[PBE] orthorhombic PtSnSe4 (space group No. 74): volume = 26.5 Å³ per atom
[PBEsol] tetragonal NbTi (space group No. 141): volume = 16.9 Å³ per atom